DFT results

1. CoCuAl4 [No. 156], neutral aluminum-site vacancy (V_Al) (next to 12 Al), cell size N_atoms = 24: PBEsol N(E) within ~0.4 eV of E_F 0.505 states/eV per atom, electron spin polarization in an energy window around E_F -18.14 %, largest single-site spin moment (m_max) 0.688 μ_B
2. SrCaCu2P2(11-20) surface [No. 164], 8.0 Å thick film: N12 VBM depth below vacuum 3.1 eV
3. Cu3AgHf2P4 [No. 8]: PBEsol atomic volume 16 A^3/atom
4. W4Cr5 [I4/mmm], neutral O interstitial, 27-atom cell: PBEsol N(E) within ~0.4 eV of E_F 0.779 states/eV per atom
5. WRu3CoSi5(110) surface [No. 99], 6.2 Å thick film: PBEsol N(E) within ~0.2 eV of E_F 0.631 states/eV per atom
6. Sr2TiRuO6 [No. 123]: HSE12s (remark: doubtful: a missing or small moment may come from starting with too little spin, or none) N(E) within ~0.4 eV of E_F 0.179 states/eV per atom
7. NaLiMn2Cl6 [No. 146]: SCAN (remark: doubtful) directionally averaged hole effective mass (harmonic mean) 3.474 mₑ
8. TiWMoAl9 [No. 42]: HSE06 N(E) within ~0.4 eV of E_F 0.262 states/eV per atom
9. Cr2AgS4(001) surface [No. 12], 5.3 Å thick film: PBEsol vacuum work function 5.5 eV
10. Hf3Mn2Ag [P4/mmm], (110) surface, 8.8 Å film: WC N(E) within ~0.2 eV of E_F 1.022 states/eV per atom, electron spin polarization in an energy window around E_F -41.24 %, largest single-site spin moment (m_max) 1.837 μ_B
11. NbGaF6 [No. 149], neutral fluorine-site vacancy (V_F), cell size N_atoms = 24: LDA total spin magnetic moment of the cell 1 μ_B, largest single-site spin moment (m_max) 0.762 μ_B
12. RhGeO4 [No. 65]: vdW-DF3-opt1 N(E) within ~0.2 eV of E_F 0.483 states/eV per atom